DFT results

Ag2 Mg1 Se4 Sn1 (I$\bar{4}$2m) was studied in an optimally tuned hybrid (PBE-based), where its tuned short-range exact-exchange mixing parameter equals 33.0 % and its spread Ω of the Wannier function used in the optimal tuning equals 2.40 Å². Within an optimally tuned hybrid (PBE-based), Hg1 Te3 Zn2 (Cc) is found to have a tuned short-range exact-exchange mixing parameter of 29.8 % and a spread Ω of the Wannier function used in the optimal tuning of 4.04 Å². Within an optimally tuned hybrid (PBE-based), La2 O5 Si1 (P2$_1$/c) is found to have a tuned short-range exact-exchange mixing parameter of 24.2 % and a spread Ω of the Wannier function used in the optimal tuning of 1.54 Å². LiAg2PS4 (I-42m) was studied in an optimally tuned hybrid (PBE-based), where its tuned short-range exact-exchange mixing parameter equals 29.5 % and its spread Ω of the Wannier function used in the optimal tuning equals 3.33 Å². BiNbO4 (Pnna) was studied in an optimally tuned hybrid (PBE-based), where its tuned short-range exact-exchange mixing parameter equals 21.6 % and its spread Ω of the Wannier function used in the optimal tuning equals 1.17 Å². Cd1 Hg1 S2 (P$\bar{4}$m2) was studied in an optimally tuned hybrid (PBE-based), where its tuned short-range exact-exchange mixing parameter equals 26.5 % and its spread Ω of the Wannier function used in the optimal tuning equals 2.67 Å². Ca1 Sn4 Te5 (I4/mmm) was studied in an optimally tuned hybrid (PBE-based), where its tuned short-range exact-exchange mixing parameter equals 40.3 % and its spread Ω of the Wannier function used in the optimal tuning equals 2.89 Å². As1 Be2 Ge2 P3 (C2) was studied in an optimally tuned hybrid (PBE-based), where its tuned short-range exact-exchange mixing parameter equals 22.5 % and its spread Ω of the Wannier function used in the optimal tuning equals 2.84 Å².